How well do first-principles methods describe FeTaTe4 (C2/m)?

Density. Calculations give 8.07 g/cm³ with r2SCAN+rVV10. Measurements give 8.461 g/cm³ (α, single crystal, 95 K, single-crystal X-ray diffraction).